Task: estimate the rev-vdW-DF2 result for SiSiSi* → Si<sub>2</sub>* + Si* on Mo(321) (remark: this method missed its lab check; an adsorbate's atoms are at most weakly bonded to each other).
Answer: activation barrier from the adsorbed reactant 0.38 eV

Task: estimate the rev-vdW-DF2 result for the elementary step BH<sub>2</sub>OC(CF<sub>3</sub>)(CHC(CF<sub>3</sub>)(O))* → BHOC(CF<sub>3</sub>)(CHC(CF<sub>3</sub>)(O))* + H* over the Ru(0001) slab (remark: this method missed its lab check; DFT didn't follow the whole path).
Answer: activation barrier from the adsorbed reactant 0.08 eV and energy of the transition state relative to the gas-phase reactant -3.11 eV